When a neutral Ir vacancy (next to 10 Ir and 2 Zr) in ZrIr7 in Fm-3m (32-atom cell, Ir-rich) is calculated with PET-OMAD-S (machine-learned potential), the defect formation energy is 2.08 eV.